Simulation summary

crystal; theory; remark; upper-limit estimate of log10(k_∞ / s⁻¹) at T = 200 °C; upper-limit estimate of log10(k_∞ / s⁻¹) at T = 300 °C; upper-limit estimate of log10(k_∞ / s⁻¹) at T = 400 °C
the gas-phase reaction Nb(OtBu)5 → Nb(OtBu)4 + OtBu; a collision-limit estimate on ωB97M(2)//PBE0-D3(BJ); not checked against measurements; -20.0; -13.0; -8.0
gas-phase reaction In(NMe2)3 → In(NMe2)2 + NMe2; a collision-limit estimate on ωB97M-V//PBE0-D3(BJ); not checked against measurements; -5.7; -1.2; 2.0